Computed values

Crystal	Symmetry	Method	Result
MgSiAsP	I2_12_12_1	r²SCAN	elastic stiffness C44 51.3 GPa; elastic stiffness C55 52.0 GPa; elastic stiffness C66 40.0 GPa
dicalcium stannide	P6_3/mmc	r²SCAN	R(450 nm) 52 %; R(550 nm) 60 %; R(633 nm) 53 %; R(650 nm) 52 %
Sc3InC2	P63/mmc	r²SCAN	Sc 3d electron count per atom (filled states) 1.7; In 5s electron count per atom (filled states) 1.4; In 5s-band center vs. E_F (occupied states) -4.92 eV; In 5p electron count per atom (filled states) 2.1; C 2p electron count per atom (filled states) 3.5; C 2p-band center vs. E_F (occupied states) -1.27 eV
SnGeTe3	P-31m	r2SCAN+rVV10	B_0 28 GPa